formula	symmetry	case	functional	result
Y2WN2	P4/nmm	-	r2SCAN meta-GGA	bulk modulus 190 GPa
Pt4Cu3	P63/mmc	-	r2SCAN meta-GGA	volume per atom 13.9 Å3/atom
KAgGaAlO4	Pc	-	r2SCAN meta-GGA	magnetic moment 0.00 μ_B/atom
RuP2O6	C2/c	neutral Ru vacancy, Ru-rich	r2SCAN meta-GGA	energy of formation -1.40 eV